TS of the ligand exchange Nb(CH3)3Cl2(g) + AlH3(g) → NbH(CH3)2Cl2(g) + AlH2(CH3)(g), S = 0 pathway
functional: ωB97X-D3(BJ)
Al-C distance (forming bond): 2.38 Å
Al-C Mayer bond order (forming bond): 0.32